Crystal & Space group & Case & Theory & ΔE$_f$ [eV atom⁻¹] & lab value \\
\hline
VF4 & P21/c & - & r2SCAN+rVV10 & -3.1 & formation enthalpy = -1343 kJ/mol, or -2.784 eV/atom (298 K) \\
Ba2PbSnO6 & Fm-3m & - & r2SCAN & -2.2 & - \\
LiOH·H2O & C2/m & - & optB86b-vdW & -1.3 & formation enthalpy = -788 kJ/mol for LiOH(H2O) \\
trigonal BeMg$_2$P$_2$ & P3m1, no. 156 & - & LAK & -0.6 & - \\
monoclinic Ca$_2$SrTeO$_6$ & P2$_1$/c, no. 14 & spin-paired calculation & r2SCAN & -2.6 & - \\
cubic Ir$_4$Na$_3$Si$_4$ & I$\bar{4}$3m, no. 217 & - & PBE & -0.5 & - \\
cubic PbCsF$_3$ & - & - & r2SCAN & -2.7 & - \\
tetragonal In$_2$CaTe$_4$ & I$\bar{4}$, no. 82 & - & r2SCAN & -0.8 & - \\